Calculations on Zn₂Pt₃Ta (P4/mmm, tetragonal) with DFT (r2SCAN) yield an interband ε2 (0.5 eV) of 43, an interband ε2 (0.75 eV) of 36, an interband ε2 (1 eV) of 35, an interband ε2 (1.25 eV) of 29, an interband ε2 (1.5 eV) of 29 and an interband ε2 (2 eV) of 23.
With r²SCAN+rVV10, we obtain for SrY6Te8 (Fm-3m) a mean Bader basin volume (Sr) of 18.9 Å³, a mean Bader basin volume (Y) of 17.1 Å³ and a mean Bader basin volume (Te) of 43.0 Å³.